Simulation summary

At the r2SCAN+rVV10 level, a free-standing (111) film of 5 cation layers cut from cubic P-43m HfO2 (at -1.5% biaxial strain, bare, held to its symmetry) (remark: not checked against measurements; keeps its phase only while its symmetry is held) shows a mean cation–O bond length for 3-coordinate O on the negatively polarized surface of 2.19 angstrom, an average Bader charge of O bonded to 3 cations at the negative polar face of -1.34 e, a mean cation–O bond length for 4-coordinate O on the negatively polarized surface of 2.17 angstrom and an average Bader charge of O bonded to 4 cations at the negative polar face of -1.34 e. At the r2SCAN+rVV10 level, a free-standing (-111) film of 5 cation layers cut from monoclinic (P21/c) ZrO2 (with 2 × (O replaced by 2 F) on each face per 44 Å² cell) (remark: not checked against measurements) shows an average bond length of 3-fold coordinated O at the surface with the lower vacuum level of 2.10 angstrom, an average Bader charge QB of oxygen with 3 neighbouring cations at the face where the vacuum level is lower of -1.30 e, an average bond length of 4-fold coordinated O at the surface with the lower vacuum level of 2.20 angstrom and an average Bader charge QB of oxygen with 4 neighbouring cations at the face where the vacuum level is lower of -1.34 e. According to r2SCAN+rVV10, an unsupported 5-cation-layer Hf0.5Zr0.5O2 (101) slab cleaved from the tetragonal P42/nmc phase (indexed on a 3.6 × 3.6 × 5.2 Å cell, Hf and Zr in alternate planes, at -1.5% biaxial strain, bare) (remark: not checked against measurements) has a mean cation–O bond length for 3-coordinate O on the negatively polarized surface of 2.20 angstrom, an average Bader charge of O bonded to 3 cations at the negative polar face of -1.34 e, a mean cation–O bond length for 4-coordinate O on the negatively polarized surface of 2.19 angstrom and an average Bader charge of O bonded to 4 cations at the negative polar face of -1.34 e. According to r2SCAN+rVV10, a substrate-free film of 4 cation layers cut parallel to (10-10) from a wurtzite-type ZnO crystal (P63mc) (bare) (remark: not checked against measurements) has an average bond length of 3-fold coordinated surface O of 1.89 angstrom, an average q_Bader of surface O bound to 3 cations of -1.22 e, an average bond length of 4-fold coordinated surface O of 1.95 angstrom and an average q_Bader of surface O bound to 4 cations of -1.25 e.